Simulation summary

crystal, space group, case, method, calculated largest Eg near the Fermi energy [eV], calculated energy separation between the highest filled and lowest empty states [eV]
Mg8PSe7, Cm, far pair, PBEsol, 1.814, 0.237